DFT results

crystal  case  theory  remark  result
N_O in amorphous In-Ga-Zn-O (In:Ga:Zn = 5:1:3)  O site, original bond lengths 2.06 Å (Zn) and 2.09, 2.12, 2.46 Å (In)  HSE06  a learned potential made the glass; not checked against measurements, and a related check on crystals missed; one site in one model  ΔE_rxn of O vacancy filling (½N2 reference, charge 0 → -1, E_F = E_C, negative when favored) 1.14 eV
one N atom replacing one O atom in a-InGaZnO4 cooled at a rate of 3 K ps⁻¹  O site, defect-free cell: d(O–Ga) = 1.85 Å, d(O–Zn) = 1.97, 2.14 Å, d(O–In) = 2.21 Å  HSE06 (relaxed in HSE06)  a learned potential made the glass; not checked against measurements, and a related check on crystals missed; one site in one model  ΔE_rxn of O vacancy filling (½N2 reference, charge 0 → -1, E_F = E_C, negative when favored) -0.20 eV; ΔE_rxn of O vacancy filling (½N2 reference, charge +2 → -1, E_F = E_C, negative when favored) -0.42 eV